Computed values

crystal	space group	system	theory	volume [Å³/atom]
LaTiVO6	P-1	no spin	DFT-r2SCAN	12.8
KLa4AlTi2O12	P4/mmm	-	B3LYP	14.7
NiAl3O6	P1	-	DFT-r2SCAN	8.7
ZrB3	P-6m2	-	DFT-r2SCAN	9.6